Crystal & Space group & Functional & Remark & Mean electronic relative permittivity & Long-wavelength refractive index (mean over directions) \\
\hline
SrLa$_2$Te$_2$F$_4$ & I4/mmm, #139 & EV93 & doubtful & 6.177 & 2.485 \\